First-principles data

* orthorhombic NbWMo4 [Cmmm, #65]: LDA volume 15.5 Å³ per atom
* VRh3 [R-3m]: r2SCAN+SOC density of states within about 0.4 eV of the Fermi level 0.683 states/eV per atom
* Pd2Si [Immm]: PET-OMat-S (machine-learned potential) lowest optical phonon at the zone centre (negative if imaginary) 88.41 cm⁻¹
* tetragonal AuGaTe2 [I-42d, #122]: PBEsol shear modulus (Hill average) 16.92 GPa, Young's modulus (Hill average) 46.07 GPa, elastic constant C11 70.01 GPa, elastic constant C12 48.85 GPa, elastic constant C13 48.18 GPa, elastic constant C33 67.74 GPa
* M-fergusonite lutetium orthoniobate, biaxially strained by +1% in the (001) plane: HSE06 lowest optical phonon at the zone centre (negative if imaginary) 107.5 cm⁻¹
* InGa3Sb2As2 [P3m1]: PBEsol elastic constant C33 119.6 GPa, elastic constant C44 25.53 GPa, Poisson's ratio (Hill average) 0.268, Vickers hardness (empirical estimate) 4.623 GPa, longitudinal speed of sound in a polycrystal 4.180 km/s, transverse speed of sound in a polycrystal 2.355 km/s
* orthorhombic PdNi3Si4 [Amm2, #38]: SevenNet-0 (machine-learned potential) volume 12.4 Å³ per atom
* monoclinic Be2Si2P3Sb [C2, #5]: HSE06 highest zone-centre vibration of the computed cell 589.8 cm⁻¹
* Ta2Nb7 [C2/m], -1% biaxial strain in the (100) plane: PET-MAD-S 1.6 (machine-learned potential) lowest optical phonon at the zone centre (negative if imaginary) 72.70 cm⁻¹
* L10 PdCu [P4/mmm]: rMS-RPBEl energy relative to the CsCl type structure 1.13 meV/atom
* VPbO2 [R-3m], +1% uniaxial strain along [1-100]: PBEsol+U net magnetic moment 0.46 μB per atom
* tetragonal Ni2InSn [P4/mmm, #123]: PET-OMat-S (machine-learned potential) volume 15.8 Å³ per atom